Calculated properties

Compound; Space group; Case; Method; Remark; Result
non-crystalline Al2O3 on the (-201) plane of beta-phase Ga2O3; -; "O atom (bonded to 3 Al at 1.76 to 2.08 Å; 4.8 Å from the defect's centre; 3.5 Å into the amorphous Al2O3 from the other interface) at an O vacancy (charge 0; 5.4 Å into the amorphous Al2O3 from the interface) in a stack"; PBEsol ΔSCF on HSE06 geometries; "atoms' shifts narrowly missed their lab check; one small model of the interface; the glass has partly ordered"; "O 1s core-level shift (CLS) referenced to the same atom in the defect-free cell -0.07 eV; initial-state O 1s binding energy shift relative to the same atom in the defect-free structure 0.04 eV; O 1s ΔBE, final-state part (with defect minus without, same atom) -0.11 eV"
the second transition state in the aqueous cleavage of the Si-O bond of Si(OH)3-OSiH3 (a cluster model of SiO2) by acid hydrolysis with H3O⁺; -; "4 further explicit waters, etchant at 1 mol/L, associative path; at this point: H transfer"; ωB97M-V/SMD//B3LYP-D4; -; "Wiberg bond index (WBI) for the Si-O bond to the departing group 0.46; IAO charge on the central Si atom 1.89 e; IAO charge q(O) of the leaving atom -0.88 e"
an O vacancy in amorphous In-Y oxide (In:Y = 5:1); -; mean over sites; DD-PBE0; "a learned potential made the glass; not checked against measurements; some of its traps are shallow in r2SCAN, and may ionise in a larger cell; leaves out sites that trap nothing; at some sites another trap is over 1 eV lower"; "E_CBM - E(2+/0) -0.09 eV; trap depth below EC of the (+2/0) level, after any downhill migration hop in each charge state -0.20 eV; ε(+2/0) below the CBM, with both charge states at the same site 0.24 eV"
uncovered (111) face of palladium; -; "surface Pd atom (bonded to 9 Pd, and to Mg of the adsorbate; level with the adsorbate-free surface's top heavy atom; one of 3 alike) beside reacted MgCp2 (split into C5H5Mg (on Pd) and C5H5 (on Pd)), surface concentration Γ = 0.95 nm⁻²"; RPBE ΔSCF on r2SCAN+rVV10 geometries; "its lab check passed, but had no case like this; other products may be lower"; "binding energy of the Pd 3d5/2 photoemission line (zero at the Fermi level, calibrated using one measured line) 335.10 eV; EB(Pd 3d5/2) − EB(substrate Pd 3d5/2) 0.02 eV"
adsorbed Si2H6 on Mo(110) (cyclopentadienyl precoverage 2.3 nm⁻²); -; surface cell area 1.75 nm²; rev-vdW-DF2; "an adsorbed state may be short-lived; it may split as it lands"; "longest Si-H bond length in the adsorbate 1.52 Å; Si–Si bond length in the adsorbate 2.35 Å"
clean GaN(10-10) surface; -; "reaction Ga(CH3)3(g) → Ga(CH3)2* + CH3* (dissociative adsorption; Ga(CH3)2 goes to the N atom and CH3 to the B atom) at two bonded surface atoms (bare B and bare N), 1.32 nm² surface cell"; transition-state theory on rev-vdW-DF2//r2SCAN+rVV10; r2SCAN+rVV10 missed its lab check on barriers; "log10 of the rate in s⁻¹ per unoccupied site for gas-phase reactant at 1 Torr crossing the barrier at 700 °C 0.1; log10 of the rate in s⁻¹ per unoccupied site for gas-phase reactant at 1 Torr crossing the barrier at 900 °C 0.0; log10 of the rate in s⁻¹ per unoccupied site for gas-phase reactant at 1 Torr crossing the barrier at 1100 °C -0.1; log10 of the rate coefficient in s⁻¹ for crossing the barrier out of the adsorbed state at 700 °C 8.1; log10 of the rate coefficient in s⁻¹ for crossing the barrier out of the adsorbed state at 900 °C 8.8; log10 of the rate coefficient in s⁻¹ for crossing the barrier out of the adsorbed state at 1100 °C 9.3"
(101) surface of α-cristobalite SiO2 with a single-silanol density of 4.9 nm⁻²; -; "C atom (in a molecule with no bond to the surface; bonded to 3 H and Hf; one of 2 alike) of intact adsorbed HfCp2Me2, surface concentration Γ = 0.61 nm⁻²"; HSE06 ΔSCF on r2SCAN+rVV10 geometries; its lab check passed, but had no case like this; EB(C 1s) (adsorbate-free surface E_vac = 0, calibrated to one experimental line) 288.18 eV
single Au adatom on clean InP(110); -; -; transition-state theory on PBEsol with r2SCAN+rVV10's prefactor; "the same calculation in r2SCAN+rVV10 missed its lab check on barriers; the program warned about an electronic state"; "hopping rate per path in the second easiest direction at 25 °C 0.017 s⁻¹; hopping rate per path in the second easiest direction at 100 °C 11 s⁻¹; hopping rate per path in the second easiest direction at 250 °C 19000 s⁻¹; hopping rate per path in the second easiest direction at 400 °C 1.1e+06 s⁻¹"
ZnO; -; tellurium at the oxygen position, lowest-energy configuration for each charge state; DD-r2SCAN; not checked against measurements; "min eig(Pij), elastic dipole tensor, q = +1, EF − E_VBM = 0 (positive for expansion) 17.8 eV; intermediate principal value of the force dipole tensor (elastic dipole, positive for dilation of the crystal) in the +1 charge state, EF at the valence band top 23.9 eV; largest principal elastic dipole component, q = +1, Fermi level referenced to and set at the VBM (positive sign for lattice dilation) 23.9 eV"
ordinary Si-Si bond near the interface between SiO2 and Si(001) (model 3); -; 1.6 Å into the Si from interface 1, at a site bonded to 1 O + 3 Si; HSE06; one site in one model; shortest distance across the site, Si-Si (charge state +1) 2.70 Å
[Y(C3H2O4)(OH)(H2O)4] dissolved in water; -; "pentagonal bipyramidal, singlet, ligand bound by 2 carboxyl O; ligand, in any protonation state: malonate"; ωB97M-V/SMD//B3LYP-D4 with no outer waters; -; "Wiberg bond order between yttrium and the coordinated carboxyl oxygen 0.41; yttrium–hydroxo Wiberg bond order (WBO) 0.83; min. Y–O(aqua) Wiberg bond order (WBO) 0.27; largest Y–O(water) Wiberg bond index 0.29"
amorphous Al3O3N with one added Ag atom; -; q = +1, midgap Fermi level, mean over the most stable site in each supercell; r2SCAN+rVV10 on r2SCAN geometries; "not checked against measurements; a learned potential made the glass"; "solution energy relative to bulk Ag 1.59 eV; solution energy (atomic Ag reference) -1.58 eV"
an O vacancy holding one H in amorphous In-W oxide (In:W = 5:1); -; mean over sites; HSE06 (relaxed in HSE06); "a learned potential made the glass; not checked against measurements; in r2SCAN it would probably ionise first at some sites"; "lowest single-hop barrier from metal-bound H to hydroxyl, charge state +1 1.15 eV; minimum single-hop migration barrier of H among metal sites, q = +1 1.25 eV"
adsorption system of WF6 on hydroxylated ZrO2(001) (monoclinic phase), 7.5 bridging OH nm^-2; -; molecular adsorption, coverage 0.93 nm⁻²; r2SCAN+rVV10; "not checked against measurements; at best metastable, as a reacted form is lower in r2SCAN+rVV10"; E_slab+ads − E_slab − E_ads,free -1.58 eV
intermediate of the gas-phase ligand exchange Co(Me-amd)2 + AlCl3 → Co(Me-amd)Cl + Al(Me-amd)Cl2; -; "quartet, with both the old and the new bonds; Me-amd: N,N'-dimethylacetamidinate"; PW6B95-D3(BJ)//ωB97X-D3(BJ); not checked against measurements; relative enthalpy ΔH at 298 K (isolated reactants taken as zero) -230.5 kJ/mol
Zn-substituted Pbca Hf0.5Zr0.5O2 (antipolar orthorhombic), Zn/(all cations) = 3.12%, compensating O vacancy site fraction = 1.56%; -; 0% biaxial strain relative to the polar phase's (001) plane, lowest-energy orientation for this phase, one Zr16Hf15ZnO63 SQS cell; r2SCAN; not checked against measurements; energy relative to the polar orthorhombic Pca2_1 film -6.8 meV per formula unit
anatase TiO2(001) with a terminal hydroxyl coverage of 4.7 OH/nm²; -; reaction O-H* + TiBr4 → O-TiBr3* + HBr (first ligand exchange), 1.28 nm² surface cell; transition-state theory on HSE06-D3(BJ)//r2SCAN+rVV10; "r2SCAN+rVV10 missed its lab check on barriers; a lower path may exist; other bonds change too"; "log10 of the rate coefficient in s⁻¹ for crossing the barrier out of the adsorbed state at 100 °C -0.9; log10 of the rate coefficient in s⁻¹ for crossing the barrier out of the adsorbed state at 200 °C 2.0; log10 of the rate coefficient in s⁻¹ for crossing the barrier out of the adsorbed state at 300 °C 4.0; log10 of the rate coefficient in s⁻¹ for crossing the barrier out of the adsorbed state at 400 °C 5.3"
tetragonal P42/nmc HfO2 co-doped with Sc on 6.25% of cation sites and H on 3.12% of anion sites; -; zero pressure, one Hf30Sc2O62H2 SQS; r2SCAN; the same calculation in r2SCAN+rVV10 missed its lab check; ΔE vs. Pca2_1 70.8 meV per formula unit
HfSiO4; I41/amd; Fe on Hf's site, in its lowest form at each charge; r2SCAN; "the supercell may bias an open shell's anisotropy; not checked against measurements"; "rate of change of the formation energy with equibiaxial tensile strain in (001), charge -1, Fermi level at the top of the valence band 90 meV/%; first derivative of the defect formation energy with respect to tensile strain, [100] uniaxial stress, q = -1, Fermi level pinned at the top of the valence band 43 meV/%"
wurtzite-structure ZnO with 4.17% cation-site occupancy by yttrium and 2.08% charge-compensating metal-site vacancies; -; fully relaxed, one Zn45Y2O48 SQS, uniform switching through the layered hexagonal (P6_3/mmc) structure; r2SCAN; includes an atom's hop to another site; half the switched polarization along c 84.8 μC cm⁻²
gaseous SbCl2(NEt2); -; name: dichloro(diethylamido)antimony; binary-encounter-Bethe (BEB) theory on G0W0 levels//ωB97X-D3(BJ); not checked against measurements; "Maxwell-averaged electron ionisation rate coefficient ⟨σv⟩ at Te = 2 eV 6.5e-16 m³/s; Maxwell-averaged electron ionisation rate coefficient ⟨σv⟩ at Te = 3 eV 5.4e-15 m³/s; Maxwell-averaged electron ionisation rate coefficient ⟨σv⟩ at Te = 5 eV 3.5e-14 m³/s; Maxwell-averaged electron ionisation rate coefficient ⟨σv⟩ at Te = 10 eV 1.8e-13 m³/s"
wurtzite AlN; P63mc; Mo on Al's site, net spin 1 μB at charge +2 and 2 μB at charge +1; HISS + one-dimensional multiphonon theory with HSE06 coupling; "from an extrapolated curve; other routes probably dominate; such values missed their lab check badly, and real capture can be far faster"; direct multiphonon hole capture cross-section at room temperature, charge state +1 2e-23 cm²
Ni_i in a-SiCN:H ([H] = 39 at.%); -; charge state q = 0, arithmetic mean over cells; PBEsol on r2SCAN geometries; "not checked against measurements; the glass is a bond-switching model"; migration barrier over 10 Å from the lowest-energy site 1.52 eV
Ir(111) surface with a 1/4 ML (2×2) oxygen overlayer in fcc hollow sites; -; "surface Ir atom (bonded to 9 Ir, and to Ru of the adsorbate; 1.2 Å below the adsorbate-free surface's top heavy atom; one of 2 alike) beside the adsorbed product of the step Ru(EtCp)2 → Ru(EtCp)* + EtCp*, surface concentration Γ = 0.98 nm⁻²"; PBEsol ΔSCF on r2SCAN+rVV10 geometries; "its lab check passed, but had no case like this; the product may have lower forms"; "binding energy of the Ir 4f7/2 photoemission line (zero at the Fermi level, calibrated using one measured line) 60.34 eV; EB(Ir 4f7/2) − EB(substrate Ir 4f7/2) -0.47 eV"
PtAl2; Fm-3m; fluorite structure, [111] tension at a constant hydrostatic pressure of 4 GPa, other stress components relaxed, stress and strain relative to the hydrostatic state; PBEsol; past the first instability in r2SCAN; "true tensile stress at 30% strain 19.9 GPa; true tensile stress at 32.5% strain 20.4 GPa; true tensile stress at 35% strain 19.8 GPa"
reaction Rh(EtCp)(chd)* + O* → Rh(cyclo[C(CHCH3)CHCHCHCH])(chd)* + OH* on Rh(100); -; chd: 1,3-cyclohexadiene; r2SCAN+rVV10//rev-vdW-DF2; the same calculation in rev-vdW-DF2 missed its lab check; activation energy relative to the separately adsorbed reactants 0.97 eV
HBr-adsorbed rutile SnO2(110) (surface density 1.6 HBr nm⁻², no preadsorbed species); -; 1.29 nm² surface cell; r2SCAN+rVV10; "from a provisional projection; sensitive to the slab's thickness"; "H-O ICOHP (avg.), added H attached to 1 O -9.07 eV; mean ICOBI per H–O bond, added H with 1 O neighbours 0.76"
θ-Al2O3; C2/m; pair made of nitrogen at the oxygen position and nitrogen at the oxygen position, lowest-energy configuration for each charge state; DD-r2SCAN; "the pair may not be bound; not checked against measurements"; "Ω_rel for q = -2 with EF at the valence-band maximum 7.6 Å³; V_rel (q = -2, EF = CBM) -6.9 Å³; rate of change of the formation energy with equibiaxial tensile strain in (001), charge -2, Fermi level at the top of the valence band -171 meV/%; first derivative of the defect formation energy with respect to tensile strain, [100] uniaxial stress, q = -2, Fermi level pinned at the top of the valence band -54 meV/%"
the reactant complex of the gas-phase oxidative addition Ru(CH2CHCHCH2)(CO)2 + CH3CH2I → Ru(CH2CHCHCH2)(C2H5)I(CO)2; -; singlet; ωB97M-V//ωB97X-D3(BJ); not checked against measurements; relative enthalpy ΔH at 298 K (isolated reactants taken as zero) -86.5 kJ/mol
the fourth transition state in the aqueous cleavage of the Si-Ge bond of SiH2(GeH3)-GeH3 (a cluster model of SiGe) by F⁻ with NH4⁺; -; "3 further explicit waters, etchant at 1 mol/L, its parts already together, associative path; at this point: H transfer"; B3LYP-D4/C-PCM; -; "d(Si–Ge) for the bond to the leaving group 4.419 Å; magnitude of the imaginary vibrational frequency 1104 cm-1"
the reaction CH2OH* → HCHO* + H* on Si/Ti-terminated Ti5Si3(0001); -; -; r2SCAN+rVV10//rev-vdW-DF2; "not checked against measurements; run without spin, with rev-vdW-DF2's change with spin added; the program warned about an electronic state"; reaction energy E_rxn, non-interacting separate adsorbates -1.92 eV
Al(CH3CH(CH2)CH3)2(acac) adsorbed on Al-terminated NiAl(100); -; acac: acetylacetonate; rev-vdW-DF2; this method missed its lab check; "chemisorption or physisorption energy (negative if bound) -3.43 eV; E_form using solid Al and CH4, H2O and H2 gases as references 5.11 eV"